r²SCAN gives an O atom (neighbours Zn at 1.88 Å (which has 4 O), Zn at 1.94 Å (4 O), Zn at 1.97 Å (4 O), Zn at 1.99 Å (4 O)) in amorphous In-Zn-O with In:Zn = 1:3 (no defects, quench #6) (remark: not checked against measurements; a learned potential made the glass) an initial-state O 1s binding-energy shift (relative to its element's mean in the defect-free film) of 0.20 eV.
r²SCAN gives an O atom (bonded to 1 In, 2 Ga and 1 Zn; to 1 In and 2 Ga without the defect; 2.42 Å from the defect) at an O vacancy holding two H (charge 0; as two H on metals; the missing O was bonded to 2 In and 1 Ga; nearest metals In at 1.8 Å, Ga at 2.0 Å, In at 2.9 Å, Zn at 3.1 Å and In at 3.3 Å) in amorphous In-Ga-Zn oxide (In:Ga:Zn = 3:1:1) (remark: not checked against measurements; a learned potential made the glass; includes a lasting rearrangement of the glass; with the core hole its sign may differ) an initial-state O 1s binding-energy shift (relative to its element's mean in the defect-free film) of -0.16 eV and an initial-state O 1s binding-energy shift (relative to the same atom without the defect) of 0.17 eV.
r²SCAN gives an O atom (bonded to 4 In; 3.38 Å from the defect) at an O vacancy with one H 2.5 Å away (charge -1; as H on metal; the missing O was bonded to 3 In; the metals nearest to the vacant site are In at 1.7 Å, In at 2.0 Å, In at 2.5 Å, In at 3.3 Å and In at 4.0 Å) in In₂O₃ with an amorphous structure (remark: not checked against measurements; a learned potential made the glass; it may ionize in a larger cell; metals trap two of the electrons, and in HSE06 such forms are almost never as stable as charge +1; without the cell's charged background, about 0.2 eV higher per unit of positive charge; with the core hole its sign may differ) an initial-state O 1s binding-energy shift (relative to its element's mean in the defect-free film) of 0.13 eV and an initial-state O 1s binding-energy shift (relative to the same atom without the defect) of -0.11 eV.
r²SCAN predicts that an O atom (bonded to 3 In; 3.79 Å from the defect) at interstitial H (charge -1; as a hydroxyl; nearest metals Zn at 2.2 Å, In at 2.3 Å, In at 2.6 Å, In at 2.8 Å and In at 3.4 Å) in amorphous In-Zn-O with In:Zn = 5:1 (remark: not checked against measurements; a learned potential made the glass; it may ionize in a larger cell; metals trap two of the electrons, and in HSE06 such forms are almost never as stable as charge +1; without the cell's charged background, about 0.2 eV higher per unit of positive charge; with the core hole its sign may differ) has an initial-state O 1s binding-energy shift (relative to its element's mean in the defect-free film) of 0.04 eV and an initial-state O 1s binding-energy shift (relative to the same atom without the defect) of 0.09 eV.
r²SCAN predicts that an O atom (bonded to 4 Zn; 2.57 Å from the defect) at an O vacancy holding one H (charge -1; as H on metal; the missing O was bonded to 1 Ga and 2 Zn; nearest metals Zn at 1.4 Å, Ga at 1.8 Å, Zn at 2.0 Å, Zn at 3.4 Å and In at 3.6 Å) in amorphous In-Ga-Zn-O (In:Ga:Zn = 1:1:4) (remark: not checked against measurements; a learned potential made the glass; it may ionize in a larger cell; metals trap two of the electrons, and in HSE06 such forms are almost never as stable as charge +1; without the cell's charged background, about 0.2 eV higher per unit of positive charge; with the core hole its sign may differ) has an initial-state O 1s binding-energy shift (relative to its element's mean in the defect-free film) of -0.18 eV and an initial-state O 1s binding-energy shift (relative to the same atom without the defect) of -0.19 eV.
r²SCAN gives an O atom (bonded to 1 In and 2 Ga; 2.38 Å from the defect) at interstitial H (charge -1; as H on metal; nearest metals In at 1.8 Å, Ga at 2.3 Å, Ga at 2.5 Å, In at 3.0 Å and In at 3.1 Å) in amorphous In-Ga-O with In:Ga = 1:2 (remark: not checked against measurements; a learned potential made the glass; usually not the lowest form at this charge; without the cell's charged background, about 0.2 eV higher per unit of positive charge; with the core hole its sign may differ) an initial-state O 1s binding-energy shift (relative to its element's mean in the defect-free film) of -0.09 eV and an initial-state O 1s binding-energy shift (relative to the same atom without the defect) of -0.24 eV.
r²SCAN predicts that an O atom (bonded to 2 In and 1 Ga; 3.70 Å from the defect) at interstitial H (charge -1; as a hydroxyl; nearest metals Ga at 2.4 Å, In at 2.6 Å, In at 2.7 Å, In at 2.8 Å and In at 2.9 Å) in amorphous In-Ga-O with In:Ga = 3:1 (remark: not checked against measurements; a learned potential made the glass; metals trap two of the electrons, and in HSE06 such forms are almost never as stable as charge +1; includes a lasting rearrangement of the glass; without the cell's charged background, about 0.2 eV higher per unit of positive charge; with the core hole its sign may differ) has an initial-state O 1s binding-energy shift (relative to its element's mean in the defect-free film) of 0.48 eV and an initial-state O 1s binding-energy shift (relative to the same atom without the defect) of 0.13 eV.
r²SCAN predicts that an O atom (bonded to 1 In, 1 Ga and 2 Zn; 3.27 Å from the defect) at interstitial H (charge -1; as a hydroxyl; nearest metals Zn at 2.3 Å, In at 2.6 Å, Ga at 2.8 Å, In at 2.9 Å and Zn at 3.0 Å) in amorphous In-Ga-Zn-O (In:Ga:Zn = 5:1:3) (remark: not checked against measurements; a learned potential made the glass; it may ionize in a larger cell; metals trap two of the electrons, and in HSE06 such forms are almost never as stable as charge +1; without the cell's charged background, about 0.2 eV higher per unit of positive charge; with the core hole its sign may differ) has an initial-state O 1s binding-energy shift (relative to its element's mean in the defect-free film) of 0.26 eV and an initial-state O 1s binding-energy shift (relative to the same atom without the defect) of 0.08 eV.
r²SCAN predicts that an O atom (bonded to 1 In and 3 Zn; 2.70 Å from the defect) at an O vacancy (charge 0; the missing O was bonded to 1 In and 3 Zn; nearest metals In at 2.1 Å, Zn at 2.2 Å, Zn at 2.5 Å, Zn at 2.7 Å and Zn at 3.1 Å) in amorphous In-Zn oxide (In:Zn = 1:5) (remark: not checked against measurements; a learned potential made the glass; it may ionize in a larger cell; with the core hole its sign may differ) has an initial-state O 1s binding-energy shift (relative to its element's mean in the defect-free film) of 0.22 eV and an initial-state O 1s binding-energy shift (relative to the same atom without the defect) of 0.18 eV.
r²SCAN predicts that an O atom (bonded to 2 In, 1 Ga and 1 Zn; 3.79 Å from the defect) at an O vacancy (charge 0; the missing O was bonded to 1 In, 1 Ga and 1 Zn; nearest metals Ga at 1.7 Å, Zn at 1.8 Å, Zn at 2.6 Å, In at 2.9 Å and Ga at 3.7 Å) in amorphous In-Ga-Zn-O (In:Ga:Zn = 2:1:2) (remark: not checked against measurements; a learned potential made the glass; with the core hole its sign may differ) has an initial-state O 1s binding-energy shift (relative to its element's mean in the defect-free film) of 0.25 eV and an initial-state O 1s binding-energy shift (relative to the same atom without the defect) of -0.17 eV.
r²SCAN gives an O atom (bonded to 2 Ga and 1 Zn; 3.90 Å from the defect) at an O vacancy (charge 0; the missing O was bonded to 3 In; nearest metals In at 1.7 Å, In at 2.0 Å, In at 2.3 Å, Ga at 3.0 Å and Ga at 3.5 Å) in amorphous In-Ga-Zn-O (In:Ga:Zn = 3:2:1) (remark: not checked against measurements; a learned potential made the glass; with the core hole its sign may differ) an initial-state O 1s binding-energy shift (relative to its element's mean in the defect-free film) of 0.00 eV and an initial-state O 1s binding-energy shift (relative to the same atom without the defect) of 0.03 eV.
r²SCAN predicts that an O atom (bonded to 3 In and 1 Zn; 2.74 Å from the defect) at an O vacancy with one H 2.5 Å away (charge -1; as H on metal; the missing O was bonded to 4 In; the metals nearest to the vacant site are In at 1.6 Å, In at 1.9 Å, In at 2.4 Å, In at 2.6 Å and Zn at 3.6 Å) in amorphous In-Zn oxide (In:Zn = 2:1) (remark: not checked against measurements; a learned potential made the glass; it may ionize in a larger cell; metals trap two of the electrons, and in HSE06 such forms are almost never as stable as charge +1; without the cell's charged background, about 0.2 eV higher per unit of positive charge; with the core hole its sign may differ) has an initial-state O 1s binding-energy shift (relative to its element's mean in the defect-free film) of 0.03 eV and an initial-state O 1s binding-energy shift (relative to the same atom without the defect) of -0.47 eV.
r²SCAN predicts that an O atom (bonded to 2 In and 2 Zn; 3.04 Å from the defect) at an O vacancy (charge 0; the missing O was bonded to 3 In; nearest metals In at 1.5 Å, In at 2.2 Å, In at 2.6 Å, In at 3.5 Å and Zn at 3.5 Å) in amorphous In-Ga-Zn-O (In:Ga:Zn = 5:1:6) (remark: not checked against measurements; a learned potential made the glass; includes a lasting rearrangement of the glass; with the core hole its sign may differ) has an initial-state O 1s binding-energy shift (relative to its element's mean in the defect-free film) of 0.27 eV and an initial-state O 1s binding-energy shift (relative to the same atom without the defect) of 0.28 eV.
r²SCAN predicts that an O atom (bonded to 2 In and 1 Ga; 3.81 Å from the defect) at an O vacancy holding one H (charge -1; as H on metal; the missing O was bonded to 1 In and 2 Ga; nearest metals Ga at 1.7 Å, In at 1.8 Å, Ga at 2.1 Å, Ga at 3.0 Å and Ga at 3.5 Å) in amorphous In-Ga-Zn-O (In:Ga:Zn = 2:3:1) (remark: not checked against measurements; a learned potential made the glass; the structure isn't a minimum in HSE06; metals trap two of the electrons, and in HSE06 such forms are almost never as stable as charge +1; includes a lasting rearrangement of the glass; without the cell's charged background, about 0.2 eV higher per unit of positive charge; with the core hole its sign may differ) has an initial-state O 1s binding-energy shift (relative to its element's mean in the defect-free film) of -0.15 eV and an initial-state O 1s binding-energy shift (relative to the same atom without the defect) of -0.13 eV.
r²SCAN gives an O atom (bonded to 3 In and 1 Ga; to 2 In and 1 Ga without the defect; 2.96 Å from the defect) at interstitial H (charge -1; as H on metal; nearest metals Ga at 1.8 Å, In at 1.9 Å, In at 3.0 Å, In at 3.6 Å and In at 3.7 Å) in amorphous In-Ga-O with In:Ga = 1:1 (remark: not checked against measurements; a learned potential made the glass; usually not the lowest form at this charge; includes a lasting rearrangement of the glass; without the cell's charged background, about 0.2 eV higher per unit of positive charge; with the core hole its sign may differ) an initial-state O 1s binding-energy shift (relative to its element's mean in the defect-free film) of -0.12 eV and an initial-state O 1s binding-energy shift (relative to the same atom without the defect) of 0.01 eV.
r²SCAN predicts that an O atom (bonded to 2 In and 1 Ga; 3.74 Å from the defect) at an O vacancy with one H 2.3 Å away (charge -1; as H on metal; the missing O was bonded to 1 In and 2 Ga; the metals nearest to the vacant site are Ga at 1.7 Å, In at 1.7 Å, Ga at 2.2 Å, Zn at 3.2 Å and In at 3.2 Å) in amorphous In-Ga-Zn oxide (In:Ga:Zn = 2:1:1) (remark: not checked against measurements; a learned potential made the glass; it may ionize in a larger cell; metals trap two of the electrons, and in HSE06 such forms are almost never as stable as charge +1; without the cell's charged background, about 0.2 eV higher per unit of positive charge; with the core hole its sign may differ) has an initial-state O 1s binding-energy shift (relative to its element's mean in the defect-free film) of 0.48 eV and an initial-state O 1s binding-energy shift (relative to the same atom without the defect) of 0.06 eV.
r²SCAN gives an O atom (bonded to 3 In; to 4 In without the defect; 3.24 Å from the defect) at an O vacancy with one H 3.5 Å away (charge -1; as H on metal; the missing O was bonded to 2 In and 1 Ga; the metals nearest to the vacant site are In at 1.7 Å, In at 1.8 Å, In at 2.1 Å, In at 3.0 Å and In at 3.6 Å) in amorphous In-Ga-Zn-O (In:Ga:Zn = 4:1:1) (remark: not checked against measurements; a learned potential made the glass; it may ionize in a larger cell; metals trap two of the electrons, and in HSE06 such forms are almost never as stable as charge +1; without the cell's charged background, about 0.2 eV higher per unit of positive charge; with the core hole its sign may differ) an initial-state O 1s binding-energy shift (relative to its element's mean in the defect-free film) of -0.46 eV and an initial-state O 1s binding-energy shift (relative to the same atom without the defect) of -0.19 eV.
r²SCAN predicts that an O atom (bonded to 3 In and 1 Zn; 3.16 Å from the defect) at interstitial H (charge +1; as a hydroxyl; nearest metals Zn at 2.4 Å, Zn at 2.4 Å, In at 2.5 Å, In at 2.6 Å and In at 2.7 Å) in amorphous In-Ga-Zn-O (In:Ga:Zn = 2:1:3) (remark: not checked against measurements; a learned potential made the glass; without the cell's charged background, about 0.2 eV higher per unit of positive charge; with the core hole its sign may differ) has an initial-state O 1s binding-energy shift (relative to its element's mean in the defect-free film) of -0.23 eV and an initial-state O 1s binding-energy shift (relative to the same atom without the defect) of 0.18 eV.
r²SCAN predicts that an O atom (bonded to 2 In, 1 Ga and 1 Zn; to 3 In and 1 Ga without the defect; 2.16 Å from the defect) at an O vacancy with one H 3.6 Å away (charge -1; as H on metal; the missing O was bonded to 3 In and 1 Ga; the metals nearest to the vacant site are Zn at 1.5 Å, Ga at 1.6 Å, In at 2.5 Å, Zn at 2.8 Å and Zn at 3.5 Å) in amorphous In-Ga-Zn-O (In:Ga:Zn = 3:1:2) (remark: not checked against measurements; a learned potential made the glass; it may ionize in a larger cell; metals trap two of the electrons, and in HSE06 such forms are almost never as stable as charge +1; without the cell's charged background, about 0.2 eV higher per unit of positive charge; with the core hole its sign may differ) has an initial-state O 1s binding-energy shift (relative to its element's mean in the defect-free film) of -0.07 eV and an initial-state O 1s binding-energy shift (relative to the same atom without the defect) of 0.20 eV.
r²SCAN predicts that an O atom (bonded to 1 Ga and 3 Zn; 2.62 Å from the defect) at interstitial H (charge -1; as H on metal; nearest metals Zn at 1.6 Å, Zn at 2.0 Å, Zn at 2.7 Å, Zn at 2.9 Å and Zn at 3.0 Å) in amorphous Ga-Zn-O with Ga:Zn = 1:2 (remark: not checked against measurements; a learned potential made the glass; usually not the lowest form at this charge; includes a lasting rearrangement of the glass; without the cell's charged background, about 0.2 eV higher per unit of positive charge; with the core hole its sign may differ) has an initial-state O 1s binding-energy shift (relative to its element's mean in the defect-free film) of 0.45 eV and an initial-state O 1s binding-energy shift (relative to the same atom without the defect) of -0.13 eV.
r²SCAN predicts that an O atom (bonded to 1 Ga and 3 Zn; 3.19 Å from the defect) at an O vacancy (charge +2; the missing O was bonded to 2 Ga and 1 Zn; nearest metals Ga at 2.0 Å, Ga at 2.4 Å, Zn at 2.7 Å, Ga at 3.5 Å and Ga at 3.7 Å) in amorphous Ga-Zn-O with Ga:Zn = 1:1 (remark: not checked against measurements; a learned potential made the glass; without the cell's charged background, about 0.2 eV higher per unit of positive charge; with the core hole its sign may differ) has an initial-state O 1s binding-energy shift (relative to its element's mean in the defect-free film) of 0.27 eV and an initial-state O 1s binding-energy shift (relative to the same atom without the defect) of -0.27 eV.
r²SCAN predicts that an O atom (bonded to 3 Ga; 2.50 Å from the defect) at interstitial H (charge -1; as H on metal; nearest metals Ga at 1.5 Å, Ga at 2.3 Å, Ga at 2.9 Å, Ga at 3.3 Å and In at 3.4 Å) in amorphous In-Ga-O with In:Ga = 1:5 (remark: not checked against measurements; a learned potential made the glass; usually not the lowest form at this charge; without the cell's charged background, about 0.2 eV higher per unit of positive charge; with the core hole its sign may differ) has an initial-state O 1s binding-energy shift (relative to its element's mean in the defect-free film) of -0.18 eV and an initial-state O 1s binding-energy shift (relative to the same atom without the defect) of 0.02 eV.
r²SCAN gives an O atom (bonded to 2 Ga and 1 Zn; 2.60 Å from the defect) at an O vacancy (charge 0; the missing O was bonded to 2 Ga and 1 Zn; nearest metals Ga at 1.2 Å, Ga at 1.5 Å, Zn at 2.7 Å, Ga at 3.5 Å and Zn at 3.6 Å) in amorphous Ga-Zn-O with Ga:Zn = 2:1 (remark: not checked against measurements; a learned potential made the glass; includes a lasting rearrangement of the glass; with the core hole its sign may differ) an initial-state O 1s binding-energy shift (relative to its element's mean in the defect-free film) of -0.14 eV and an initial-state O 1s binding-energy shift (relative to the same atom without the defect) of 0.10 eV.
r²SCAN predicts that an O atom (bonded to 2 Ga; 3.89 Å from the defect) at an O vacancy (charge +2; the missing O was bonded to 3 Ga; nearest metals Ga at 1.8 Å, Ga at 2.5 Å, Ga at 2.5 Å, Ga at 2.5 Å and Ga at 3.1 Å) in Ga₂O₃ with an amorphous structure (remark: not checked against measurements; a learned potential made the glass; includes a lasting rearrangement of the glass; without the cell's charged background, about 0.2 eV higher per unit of positive charge; with the core hole its sign may differ) has an initial-state O 1s binding-energy shift (relative to its element's mean in the defect-free film) of -0.76 eV and an initial-state O 1s binding-energy shift (relative to the same atom without the defect) of -0.01 eV.